Computed values

Formula	Space group	System	Method	Remark	Result
β-Si3N4(0001) with 6.0 NH2 and 6.0 NH per nm²	-	intact adsorbed TaF5, coverage 0.67 per nm²	r2SCAN on r2SCAN+rVV10 geometries	-	change in vacuum level on adsorption (after minus before) 1.10 eV
gaseous CH2Cl2⁺	-	doublet, cation of: dichloromethane	ωB97X-D3(BJ)	-	zero-point energy correction 0.803 eV; lowest harmonic frequency 310 cm⁻¹; highest harmonic vibrational frequency 3263 cm⁻¹
a free-standing (100) film of 6 cation layers cut from rutile (P42/mnm) SnO2	-	2×1 cell, with 2 NH3 taken up on each face per 30 Å² cell	r2SCAN+rVV10	not checked against measurements	surface excess stress parallel to the cell edge of length 6.40 Å (positive values indicate tension) 1.48 N/m; surface stress σ_s perpendicular to the 6.40 Å cell vector (negative if compressive) -0.31 N/m; shear surface stress abs(f_12) (axis 1 along the 6.40 Å lattice vector) 0.00 N/m
α-cristobalite SiO2(101) with a single-silanol density of 4.9 nm⁻²	-	band of the Si-O stretch of OH bonded to Si (mixed with the motion of the slab's own bonds; one mode per cell) at the reacting site after the step O-HfCl3* + N2H4 → O-HfCl2(NHNH2)* + HCl (earlier: HfCl4 binds at O-H and loses Cl as HCl), lateral cell size 1.6 nm²	r2SCAN+rVV10	not checked against measurements; the product may have lower forms	IR intensity per cell with the field normal to the surface 56 km/mol
Lu3Ir3Ga8	Immm	r2SCAN structure, axes a < b < c	DFT (r2SCAN)	-	⟨v_F⟩ 4.31 ×10⁵ m/s
m-Hf0.5Zr0.5O2 (space group P21/c) with substitutional Ga at 6.25% and Sc at 6.25% of cation sites plus charge-compensating vacancies at 3.12% of O sites	-	unstressed, disorder represented by a single Hf14Zr14Ga2Sc2O62 quasirandom cell	r2SCAN+rVV10	not checked against measurements; a more distorted form of the stress-free polar phase is lower	energy relative to the polar orthorhombic Pca2_1 phase -38.0 meV per formula unit
the Σ39 (111) twist grain boundary in fcc Ir	-	-	DFT (r2SCAN)	this method missed its lab check	GB energy 0.922 J m⁻²; excess volume per unit interface area 0.13 Å
regular Al-O bond near the interface of Al2O3 on cation-terminated In0.5Ga0.5As(001)	-	1.3 Å into the amorphous Al2O3 from interface 1, the upper cation-terminated (001) face of In0.5Ga0.5As against Al2O3, total charge 0, reaction: among the atoms of Al-O + H2, a step that breaks Ga-O, O-Al, O-Al and H-H and forms Ga-H, In-O and O-H	DFT (r2SCAN)	one path at one site in one model; a more direct path may be much lower; the start differs between HSE06 and r2SCAN; only H's modes are counted, with one too many at the saddle; not checked against measurements	ZPE correction to the forward barrier (H) 0.105 eV; ZPE correction to the forward barrier (D) 0.074 eV; zero-point vibrational energy correction to the reverse activation barrier, ordinary hydrogen (¹H) -0.014 eV; zero-point contribution to the barrier of the back reaction with deuterium -0.010 eV; zero-point vibrational energy (ZPVE) correction to the energy of reaction, with H 0.119 eV; ΔE_ZPE (reaction, D) 0.084 eV
the Cu vacancy on Al/Cu-terminated C2/m CuAl(001)	-	ideal cut, lowest-energy termination, cell with β = 125°	DFT (r2SCAN)	this method missed its lab check on pure metals' adatoms; a lower path may exist	barrier height for migration crosswise to [0-10] 1.98 eV; ΔE_f + ΔE_m for diffusive transport perpendicular to [0-10], stoichiometric crystal at 300 °C 2.19 eV
NiSi	Pnma	(011) surface, outer planes as cut: Si2/Ni2/Ni2/Si2 at depths of 0.0/0.8/1.1/1.9 Å, axes: 5.2 × 3.4 × 5.6 Å	rev-vdW-DF2	not checked against measurements	surface energy per unit area 1.8 J m⁻²
Si4O5N2 (amorphous)	-	one Cl2 molecule, most stable site in a single supercell, center 2.42 Å from the nearest unperturbed host atom, shortest guest–host distance d(Cl–O) = 2.84 Å, static	r2SCAN+rVV10	a learned potential made the glass; for the intact gas, which may also react with the glass	net molecular charge (Bader) -0.02 e; molecular bond distance d_mol 1.997 Å; largest single-atom displacement of the glass network 0.32 Å; host strain energy 0.20 eV
oxidative addition MoCl4(g) + NH3(g) → MoH(NH2)Cl4(g)	-	-	ωB97X-D3(BJ)	-	Hirshfeld partial charge on the Mo atom of the first reactant 0.61 e; reacting N-H bond distance in reactant 2 1.01 Å; MBO(N–H) for the reacting bond in the second reactant 1.00; nitrogen partial charge in reactant 2 (Hirshfeld scheme) -0.33 e